Calculated properties

r²SCAN run on Y12MgCo6 (Im-3) finished: elastic constant (C44) = 21.0 GPa
r2SCAN + spin-orbit coupling run on TiCo3Ga2 (P-3m1) finished: magnetic anisotropy constant = 0.0021 MJ/m³, magnetic anisotropy energy = 0.0003 meV per magnetic atom